| Crystal | Case | Functional | Remark | Result |
|---|---|---|---|---|
| bilayer of SnSSe (S-Sn-Se from the bottom) in AbC BaC stacking | bottom-up stacking notation, uppercase anions | rev-vdW-DF2 with spin-orbit coupling | not checked against measurements | vacuum-aligned VBM at Γ (upper-side vacuum) -5.871 eV; proportion of the valence-band-edge state localised in layer 1 from the bottom 97 %; proportion of the valence-band-edge state localised in layer 2 from the bottom 3 %; conduction band edge at M with respect to the vacuum level above the slab -5.305 eV; contribution of layer 1 from the bottom to the conduction band minimum 32 %; contribution of layer 2 from the bottom to the conduction band minimum 68 % |
| pair of Ga2Te3 monolayers isostructural with α-In2Se3 and stacked fourfold side to fourfold side as AcBbA (lower) and BcCaB (upper) | bottom-up stacking notation, uppercase anions | HSE06 on r²SCAN+rVV10 geometries | not checked against measurements; a layer's own planes slip at some shifts, so it may keep its form only by symmetry | Ev relative to the top-surface vacuum level (maximum at k = 0.30 × ΓM from Γ) -5.552 eV; proportion of the valence-band-edge state localised in layer 1 from the bottom 2 %; proportion of the valence-band-edge state localised in layer 2 from the bottom 98 %; conduction band edge at M with respect to the vacuum level above the slab -4.895 eV; contribution of layer 1 from the bottom to the conduction band minimum 83 %; contribution of layer 2 from the bottom to the conduction band minimum 17 % |